Computed values

We ran PET-OMat-S (machine-learned potential) on orthorhombic CoCd2 (Fddd, orthorhombic) and found that its K0 is 70 GPa.
When tetragonal HfV4C4P (I4/mmm, tetragonal) is calculated with MACE-MPA-0 (machine-learned potential), the K0 is 213 GPa.
When cubic CsNa2Bi (Fm-3m, cubic) (keeping the CsNa2Sb lattice) is calculated with MACE-MPA-0 (machine-learned potential), the K0 is 18 GPa.
When Ge2SnS3 (P-3m1) is calculated with LDA, the K0 is 71 GPa.
We ran PBEsol on orthorhombic VCu3 (Pmmn, orthorhombic) and found that its K0 is 183 GPa.
When FeRhCu2 (P4/mmm) is calculated with PET-OMat-S (machine-learned potential), the K0 is 154 GPa.
When rhombohedral Cu3TeSe3Br (R3m, rhombohedral) is calculated with PBEsol, the K0 is 50 GPa.
When W4S7Te (P3m1) is calculated with GFN1-xTB (tight binding), the K0 is 69 GPa.
When Ca6SO2F6 (P-31m) is calculated with HSE06+D3(BJ), the K0 is 88 GPa.
We ran MACE-MPA-0 (machine-learned potential) on orthorhombic VFeIrNi (Pmmm, orthorhombic) and found that its K0 is 239 GPa.
When trigonal CaSn2Se3 (P-3m1, trigonal) is calculated with PBEsol, the K0 is 55 GPa.
When tetragonal BeMnO2 (I-42d, tetragonal) is calculated with PBEsol (remark: not the ground state), the K0 is 166 GPa.
We ran PET-MAD-S 1.6 (machine-learned potential) on triclinic Ag2CdGeSe2Te2 (P1, triclinic) and found that its K0 is 39 GPa.
We ran MACE-MPA-0 (machine-learned potential) on tetragonal SnGeO4 (I-4, tetragonal) and found that its K0 is 25 GPa.
When SrAgO2 (P4/mmm) is calculated with r2SCAN, the K0 is 106 GPa.
We ran r2SCAN on cubic TaPtSi (F-43m, cubic) and found that its K0 is 202 GPa.
When trigonal CsKNaAs (P-3m1, trigonal) (keeping the CsKNaP lattice) is calculated with SevenNet-l3i5 (machine-learned potential), the K0 is 20 GPa.
When rhombohedral Mn3MoO6 (R-3, rhombohedral) is calculated with MACE-MPA-0 (machine-learned potential), the K0 is 131 GPa.
We ran AM05 on cubic Rb3NiH6 (Fm-3m, cubic) and found that its K0 is 20 GPa.
When BaAu2SiS3Se (C2) (C2 order with 50% unlike pairs) is calculated with PET-OMat-S (machine-learned potential), the K0 is 27 GPa.
When Ca4ZnO5 (I4) is calculated with rigid-ion Morse (force field), the K0 is 119 GPa.
We ran SevenNet-l3i5 (machine-learned potential) on Ni3Ag2Cu2 (I4mm) and found that its K0 is 138 GPa.
When orthorhombic BeCd3Se2Te2 (Pmm2, orthorhombic) is calculated with PBEsol, the K0 is 51 GPa.
When SnS2 (R-3m) is calculated with vdW-DF-cx, the K0 is 36 GPa. Experiment gives SnS2 (berndtite, P-3m1) a bulk modulus of 29 GPa (single crystal, isothermal, linear P-V fit to 5 GPa, static compression).